First-principles data

When the reaction O-SiMe2(NMe2)* + H2O → O-SiMe2(OH)* + HNMe2 (co-reactant's ligand exchange; following O-H* + SiMe2(NMe2)2 → O-SiMe2(NMe2)* + HNMe2; the grafted Si is bonded to one O of the surface) on amorphous SiO₂ with 4.1 OH groups per square nanometer (surface cell area 1.45 nm²) is calculated with r2SCAN+rVV10 (remark: not checked against measurements; one patch of a glass that a learned potential made), the reactant adsorption energy (negative if bound) is -0.58 eV, the reaction energy ΔE, separated reactants → separated products is -0.43 eV, the reaction energy to the adsorbed product state, referenced to the separated reactants, before desorption is -0.79 eV and the energy required to desorb the gaseous product is 0.35 eV. When the etch step (*N)Si(OH)3 + H2O(g) → *NH + Si(OH)4(g) (H2O breaking the last Si-N back bond; once the site has reacted with 2 H2O) on amorphous Si3N4 with 4.3 NH2 and 4.3 NH per nm² (at the Si that starts bonded to O at 1.62, O at 1.64, O at 1.64 and N at 1.75 Å, whose 1.75 Å bond breaks, 1.16 nm² cell) is calculated with HSE06-D3(BJ)//r2SCAN+rVV10 with a ωB97M-V cluster correction (remark: not checked against measurements; one patch of a glass that a learned potential made; one site of one small amorphous model; the surface is metastable, as it has a lower form), the E_ads of the reactant (negative if bound) is -0.47 eV.